DFT results

According to MACE-MPA-0+D3(BJ) (machine-learned potential), GaAlSe<sub>3</sub> [No. 12] has an enthalpy of formation of -0.7 eV/atom.

At the SevenNet-0 (machine-learned potential) level, Ru<sub>2</sub>PdNiSi<sub>4</sub> [No. 6] shows an enthalpy of formation of -0.6 eV/atom.

According to PBE, TbIrSi<sub>2</sub> [No. 71] (-1% uniaxial deformation along [100]) has a distance from Si to its farthest first-shell neighbor of 2.656 Å and a mean transverse normal strain of 0.296 %.

According to PBE, InGa<sub>2</sub>AlO<sub>6</sub> [No. 146] (+1% equibiaxial strain in (0001)) has an energy relative to the unstrained structure of 2.456 meV atom⁻¹ and a mean in-plane stress σ<sub>∥</sub> (positive = tensile) of 4.056 GPa.

At the PBE level, ZrSiC<sub>2</sub> [No. 186] shows a theoretical smallest direct gap of 0.698 eV.

At the PBE level, La<sub>3</sub>Ni<sub>4</sub>Sn<sub>4</sub> [No. 71] shows a V/N of 23 A^3/atom.

At the PBE level, Pb2SiN2Cl2 [C2/m] (at 2 GPa) shows a theoretical smallest direct gap of 2.500 eV.

According to r2SCAN+rVV10, Ti<sub>2</sub>Pd<sub>3</sub>AlI<sub>2</sub> [No. 119] (remark: doubtful: it includes the strain energy of another functional's geometry) has an enthalpy of formation of -0.6 eV/atom.